Crystal, Space group, System, lab value, Method, Remark, ΔEf [eV atom⁻¹]
PtNi3Cu2Al4, "P3m1, trigonal", -, -, SCAN, doubtful: it includes the strain energy of another functional's geometry, -0.55
Ti4AlC2Sn, "P-6m2, hexagonal", -, -, PET-MAD-S 1.6 (machine-learned potential), -, -0.83
Y2Ni2O3S3, P-4m2, -, -, PBEsol, -, -1.49
Al8Te2Se5S, "P3m1, trigonal", -, -, PBE+D3(BJ), -, -0.56
In3ScO6, "R3, rhombohedral", -, -, PBE, -, -2.12
Cu2NiAg, "R3m, rhombohedral", -, -, MACE-MPA-0 (machine-learned potential), -, 0.15
NdLaAl2Si2, "Imm2, orthorhombic", -, -, PET-OMat-S (machine-learned potential), -, -0.66
WReS4, P-6m2, -, -, LDA, doubtful: it includes the strain energy of another functional's geometry, -0.72
Lu2RuCoC2, Pmmm, -, -, MACE-MPA-0 (machine-learned potential), -, -0.35
GaAlSb2, "Cm, monoclinic", -, -, MACE-MPA-0 (machine-learned potential), -, -0.17
lead scandium niobate, "P4/mmm, tetragonal", -, -, rSCAN, -, -2.48
selenium monosulfide, "C2, monoclinic", "C2 configuration, 100% heteroatomic pairs", -, PET-MAD-S 1.6 (machine-learned potential), doubtful: it includes the strain energy of another functional's geometry, 0.08
Cd3MnAs2I2, "P3m1, trigonal", FM, -, PBEsol, -, -0.13
gallium phosphide, "R-3m, rhombohedral", -, "GaP (zincblende, F-43m): formation enthalpy = -102.5 kJ/mol (300 K)", LDA, -, -0.29
SnSi2CGe2, "Imm2, orthorhombic", -, -, r2SCAN, doubtful: it includes the strain energy of another functional's geometry, 0.37
Li2InAl, "Fm-3m, cubic", -, -, PBE, -, -0.18